First-principles data

Crystal, Space group, System, Functional, Remark, Result
GaAlSb2, "P-4m2, no. 115", aluminum self-interstitial, r2SCAN+rVV10 with HSE06 band edges, further charges may be stable, transition level above valence band (+1/0) 1.09 eV; transition level below conduction band (+1/0) 0.01 eV
beta-Ca2SiO4, -, "neodymium replacing calcium, site 4e at 0.02 0.0 0.3", r2SCAN with HSE06 band edges, 4f levels left out, transition level above valence band (+1/0) 5.75 eV; transition level below conduction band (+1/0) 0.90 eV; transition level above valence band (0/-1) 6.20 eV; transition level below conduction band (0/-1) 0.44 eV